DFT results

Crystal, Case, Method, Remark, Vertical ionization energy [eV], Adiabatic ionization energy [eV], Vertical electron affinity [eV], Adiabatic electron affinity [eV], Anion vertical detachment energy [eV]
gaseous In(SiH3)3, name: tris(silyl)indium, B2GP-PLYP-D3(BJ)//ωB97X-D3(BJ), not checked against measurements, 8.69, 7.88, 1.09, 1.37, 1.96